Simulation summary

Calculations on the reaction [C4H9S]* + ZrCp(NMe2)3 → NMe2* + [C4H9S]Zr(C5H5)(NMe2)2 (ZrCp(NMe2)3 = (cyclopentadienyl)tris(dimethylamido)zirconium) at a full inhibitor layer of butanethiol (bound by BuSH + OH* → C4H9S* + H2O; 3.3 per nm²), less one molecule per cell, on a-HfO2 (6.7 OH/nm²) (1.19 nm² cell) with rev-vdW-DF2//r²SCAN+rVV10 (remark: not checked against measurements; one patch of a glass that a learned potential made) yield a reaction energy between isolated reactants and isolated products of 1.14 eV.
Calculations on the reaction Ru(tmm)(CO)3 → Ru(tmm)(CO)2* + CO (Ru(tmm)(CO)3 = tricarbonyl(trimethylenemethane)ruthenium) at a full inhibitor layer of phenylphosphonic acid (bound by PhPO3H2 + OH* → PC6H6O3* + H2O; 3.4 per nm²) on a-SiO2 (4.1 OH/nm²) (1.45 nm² cell) with HSE06-D3(BJ)//r²SCAN+rVV10 (remark: not checked against measurements; from a constrained structure, not a true saddle; one patch of a glass that a learned potential made; the slab has a lower form) yield a transition-state energy referenced to the reactants at infinite separation of 5.93 eV, an activation energy from the adsorbed state of 6.53 eV and an ETS(inhibited) − ETS(uninhibited), each at its best site of 4.99 eV.
Calculations on dicarbonyl(cyclopentadienyl)cobalt adsorbed on a full inhibitor layer of acetic acid (bound by AcOH → C2H3O2* + ½ H2; 7.6 per nm²) on clean (0001) surface of ruthenium (1.57 nm² cell, gas at 10 Pa) with transition-state theory on r²SCAN+rVV10 (remark: not checked against measurements; with estimated vibrations) yield a log10 of the equilibrium fractional coverage by the intact molecule at 250 °C, ignoring reactions of -9.5.
With rev-vdW-DF2//r²SCAN+rVV10, we obtain for trihydrido(trimethylamine)aluminium adsorbed on a full inhibitor layer of aniline (bound by aniline → C6H6N* + ½ H2; 5.4 per nm²) on bare Cu(111) (1.48 nm² cell) (remark: not checked against measurements) a molecular adsorption energy (negative if bound) of -0.31 eV.
With transition-state theory on rev-vdW-DF2//r²SCAN+rVV10, we obtain for the reaction [C4H9S]* + InMe3 → Me* + [C4H9S]InMe2 (InMe3 = trimethylindium) at a full inhibitor layer of butanethiol (bound by BuSH → C4H9S* + ½ H2; 5.6 per nm²), less one molecule per cell, on bare TiN(100) (1.78 nm² cell, gas at 10 Pa) (remark: not checked against measurements; in the adsorbed product the ligand only bridges to the surface; the reference layer relaxed to a lower form; the separated products may be too high; with estimated vibrations) a log10 k in s⁻¹ for the product desorption step at 250 °C of 9.7.
Calculations on the reaction Hf(OtBu)4 → Hf(OtBu)3* + OtBu* (Hf(OtBu)4 = tetrakis(tert-butoxo)hafnium) at a full inhibitor layer of butanethiol (bound by BuSH → C4H9S* + ½ H2; 6.1 per nm²) on bare W(110) (1.48 nm² cell) with rev-vdW-DF2//r²SCAN+rVV10 (remark: not checked against measurements; a surface atom is drawn up, over an unknown barrier; from a constrained structure, not a true saddle) yield a transition-state energy referenced to the reactants at infinite separation of 9.83 eV, an activation energy from the adsorbed state of 10.38 eV and an ETS(inhibited) − ETS(uninhibited), each at its best site of 12.07 eV.